DFT results

Task: estimate the DFT (r2SCAN) result for sodium hafnium nitride (NaHf<sub>3</sub>N<sub>4</sub>) [Pm-3m].
Answer: transport spin polarization (negative if minority spins dominate) 0.00 %, lowest Drude plasma frequency in any crystal direction 5.20 eV, maximum directional plasma frequency ω<sub>p</sub>,max 5.20 eV, bulk resistivity times mean free path, ρ<sub>0λ</sub> 18.2 10⁻¹⁶ Ω m², product of bulk resistivity and mean free path along the most favourable axis 18.2 10⁻¹⁶ Ω m² and resistivity times electron mean free path along the axis where the product is largest 18.2 10⁻¹⁶ Ω m²

Q: What does r2SCAN+rVV10 give for sodium cobalt arsenide (NaCoAs) [P4/nmm]?
A: The transport spin polarization (negative if minority spins dominate) is 0.00 %, the root mean square Fermi velocity is 2.78 10⁵ m/s, the lowest Drude plasma frequency in any crystal direction is 1.64 eV, the bulk resistivity times mean free path, ρ<sub>0λ</sub> is 19.3 10⁻¹⁶ Ω m², the product of bulk resistivity and mean free path along the most favourable axis is 14.7 10⁻¹⁶ Ω m² and the resistivity times electron mean free path along the axis where the product is largest is 52.6 10⁻¹⁶ Ω m².

Task: estimate the DFT (r2SCAN) result for hafnium titanium nitride (HfTi<sub>3</sub>N<sub>4</sub>) [Pm-3m].
Answer: transport spin polarization (negative if minority spins dominate) 0.00 %, lowest Drude plasma frequency in any crystal direction 7.35 eV, maximum directional plasma frequency ω<sub>p</sub>,max 7.35 eV, bulk resistivity times mean free path, ρ<sub>0λ</sub> 6.7 10⁻¹⁶ Ω m², product of bulk resistivity and mean free path along the most favourable axis 6.7 10⁻¹⁶ Ω m² and resistivity times electron mean free path along the axis where the product is largest 6.7 10⁻¹⁶ Ω m²

Q: What does DFT (PBEsol) give for the Sc-Ni-Sn compound Sc<sub>2</sub>Ni<sub>2</sub>Sn [P4/mbm]?
A: The transport spin polarization (negative if minority spins dominate) is 0.00 %.

Task: estimate the DFT (r2SCAN) result for calcium germanide (CaGe<sub>2</sub>) [P-3m1].
Answer: transport spin polarization (negative if minority spins dominate) 0.00 %, lowest Drude plasma frequency in any crystal direction 1.33 eV, maximum directional plasma frequency ω<sub>p</sub>,max 1.94 eV, bulk resistivity times mean free path, ρ<sub>0λ</sub> 83.5 10⁻¹⁶ Ω m², product of bulk resistivity and mean free path along the most favourable axis 68.7 10⁻¹⁶ Ω m² and resistivity times electron mean free path along the axis where the product is largest 146.9 10⁻¹⁶ Ω m²

Q: What does DFT (r2SCAN) give for Sn<sub>5</sub>SbTe<sub>4</sub> [I4/mmm]?
A: The transport spin polarization (negative if minority spins dominate) is 0.00 %, the lowest Drude plasma frequency in any crystal direction is 2.29 eV, the maximum directional plasma frequency ω<sub>p</sub>,max is 3.38 eV, the bulk resistivity times mean free path, ρ<sub>0λ</sub> is 37.5 10⁻¹⁶ Ω m², the product of bulk resistivity and mean free path along the most favourable axis is 30.9 10⁻¹⁶ Ω m² and the resistivity times electron mean free path along the axis where the product is largest is 65.0 10⁻¹⁶ Ω m².

Q: What does DFT (r2SCAN) give for tantalum molybdenum nitride (TaMoN) [P4/nmm]?
A: The transport spin polarization (negative if minority spins dominate) is 0.00 %, the lowest Drude plasma frequency in any crystal direction is 2.05 eV, the maximum directional plasma frequency ω<sub>p</sub>,max is 6.62 eV, the bulk resistivity times mean free path, ρ<sub>0λ</sub> is 13.2 10⁻¹⁶ Ω m², the product of bulk resistivity and mean free path along the most favourable axis is 9.3 10⁻¹⁶ Ω m² and the resistivity times electron mean free path along the axis where the product is largest is 80.8 10⁻¹⁶ Ω m².

Task: estimate the DFT (r2SCAN) result for GaSn2Bi [R3m].
Answer: transport spin polarization (negative if minority spins dominate) 0.00 %, lowest Drude plasma frequency in any crystal direction 0.83 eV, maximum directional plasma frequency ω<sub>p</sub>,max 1.09 eV, bulk resistivity times mean free path, ρ<sub>0λ</sub> 255.5 10⁻¹⁶ Ω m², product of bulk resistivity and mean free path along the most favourable axis 221.7 10⁻¹⁶ Ω m² and resistivity times electron mean free path along the axis where the product is largest 367.4 10⁻¹⁶ Ω m²